Simulation summary

* Cu₃NiRu (space group I4mm), (110)-plane biaxial strain: -0.8%: DFT-LDA density of states within about 0.2 eV of the Fermi energy 0.980 states/eV per atom
* Pd₂YSi₂ (space group I4/mmm): DFT (PBE) density of states within about 0.2 eV of the Fermi energy 0.497 states/eV per atom, direction-averaged ωp 5.331 eV, bare in-plane plasma frequency ωp,ab 4.512 eV, c-axis unscreened plasma energy 6.674 eV, bulk resistivity × MFP, directional mean 11.40 10⁻¹⁶ Ω m², product of resistivity and electron mean free path in the ab plane 15.14 10⁻¹⁶ Ω m²
* HgTe (space group Fm-3m), on the lattice of SrTe: DFT (PBEsol) density of states within about 0.2 eV of the Fermi energy 0.855 states/eV per atom, mean Fermi velocity ⟨vF⟩ 5.644 10⁵ m/s, C11 -2.46 GPa, C12 9.67 GPa, C44 11.39 GPa
* Zr3TaAl2C2 (space group P3m1), -0.75% uniaxial strain along [0001]: DFT (PBE) density of states within about 0.2 eV of the Fermi energy 0.364 states/eV per atom, strain energy per atom 0.582 meV/atom, stress along the uniaxial loading direction (positive for tension) -1.443 GPa
* CrNbN₂ (space group Pmm2), ε_[001] = -1.2%, uniaxial: r2SCAN meta-GGA density of states within about 0.2 eV of the Fermi energy 0.445 states/eV per atom, mean Fermi velocity ⟨vF⟩ 2.820 10⁵ m/s
* InBSF₄ (space group F-43m): DFT (PBEsol) (remark: doubtful) density of states within about 0.2 eV of the Fermi energy 0.078 states/eV per atom
* Ru₂SrBaO₆ (space group P4/mmm), (001) plane strained biaxially by -4.5%, remaining dimensions unchanged: DFT-LDA density of states within about 0.2 eV of the Fermi energy 0.855 states/eV per atom
* AlCu₃Ag₄ (space group Pmm2), (100)-plane biaxial strain: +1%: r2SCAN meta-GGA density of states within about 0.2 eV of the Fermi energy 0.274 states/eV per atom, strain energy per atom 1.110 meV/atom, direction-averaged in-plane stress σip (positive for tension) 1.438 GPa
* SnSbCl (space group P3m1): DFT (PBEsol) (remark: doubtful) density of states within about 0.2 eV of the Fermi energy 0.254 states/eV per atom
* Ta2Nb4CN2 (space group C2), +1% uniaxial strain along [001], other dimensions held: r2SCAN meta-GGA density of states within about 0.2 eV of the Fermi energy 0.308 states/eV per atom, strain energy per atom 1.908 meV/atom, stress along the uniaxial loading direction (positive for tension) 4.636 GPa
* Pb₂SnSr (space group P4/mmm), at 0.5 gigapascals: DFT (PBEsol) (remark: doubtful) density of states within about 0.2 eV of the Fermi energy 0.348 states/eV per atom, mean Fermi velocity ⟨vF⟩ 4.863 10⁵ m/s
* Fe2PtPd (space group Pmmm), on the lattice of Fe2PtNi: r2SCAN meta-GGA density of states within about 0.2 eV of the Fermi energy 0.520 states/eV per atom, mean Fermi velocity ⟨vF⟩ 5.456 10⁵ m/s, spin polarization P close to the Fermi level -45.02 %, highest spin magnetic moment among all atomic sites 3.023 μ_B